Task: estimate the r²SCAN+rVV10 result for the reaction O-H* + Ti(OiPr)4 → O-Ti(OiPr)3* + iPrOH (first ligand exchange) on hydroxylated wurtzite ZnO(10-10), with 3.0 terminal OH, 3.0 bridging OH and 3.0 H2O per nm² (1.34 nm² cell) (remark: this method missed its lab check on barriers; crowded by its periodic images).
Answer: activation energy with respect to the adsorbed reactant 0.23 eV and energy of the transition state above the separated reactants -1.41 eV

Q: What does HSE06-D3(BJ)//r²SCAN+rVV10 give for the reaction SiH3* → SiH2* + H* (decomposition of an adsorbed fragment; the group's H moves to a surface Al atom that is two bonds from its site, and its Si atom bonds to a surface As atom that is three or more bonds from its site) at two bonded surface atoms (Al-SiH3 and As-H) on otherwise clean AlAs(110) (1.36 nm² cell) (remark: r2SCAN+rVV10 missed its lab check on barriers)?
A: The activation energy is 0.86 eV and the energy barrier in the reverse direction is 0.85 eV.

Q: What does rev-vdW-DF2//r²SCAN+rVV10 give for the reaction O-H* + YCp3 → O-Y(C5H5)2* + CpH (first ligand exchange) on hydroxylated bixbyite Y$_{2}$O$_{3}$(111) with 3.1 bridging OH/nm² (1.94 nm² cell) (remark: r2SCAN+rVV10 missed its lab check on barriers; a higher saddle may lie on the way)?
A: The activation energy with respect to the adsorbed reactant is 0.71 eV, the energy of the transition state above the separated reactants is -0.55 eV, the energy barrier of the reverse surface reaction, from adsorbed products is 0.46 eV and the overall reaction barrier, maximum energy rise from any state to a subsequent state, including product desorption is 0.71 eV.

Q: What does HSE06-D3(BJ)//r²SCAN+rVV10 give for the ligand transfer O* + SOF2 → O-SOF* + F*, which hands F to a top Si atom (originally bonded to 4 O) on amorphous SiO$_{2}$ with 1.4 free OH groups per square nanometre (1.45 nm² cell) (remark: not checked against measurements; one patch of a glass that a learned potential made; the site is in a strained three-membered ring; the surface is metastable, as it has a lower form)?
A: The reaction barrier with respect to the adsorbed reactant is 1.49 eV, the ΔE$_{TS}$ (relative to the separated reactants) is 1.00 eV, the transition-state energy relative to the final state, E$_{TS}$ − E$_{FS}$ is 2.95 eV and the highest overall barrier between any state and a later state on the energy profile is 1.49 eV.